Computed values

compound; symmetry; method; result
La4Te3S; Cmmm, #65; r2SCAN+rVV10; "La 5d projected DOS at the Fermi level (states/eV per La atom) 0.61; La 4f projected DOS at the Fermi level (states/eV per La atom) 0.13; Te 5s projected DOS at the Fermi level (states/eV per Te atom) 0.003; Te 5p projected DOS at the Fermi level (states/eV per Te atom) 0.050; S 3p projected DOS at the Fermi level (states/eV per S atom) 0.029"
MnCl4; P2/c; r2SCAN+U+rVV10 shifted to the HSE06 gap; "n(589 nm) at 10° from the a axis 2.38; refractive index at 589 nm for light polarized along b 3.08; refractive index n for 589 nm light polarised at 29° to the c axis 3.06"
KAcPo2; R-3m; HSE06; calculated band gap 2.20 eV
Y6SbP3Se2; C2/m; r2SCAN; average volume per atom 24.4 Å3/atom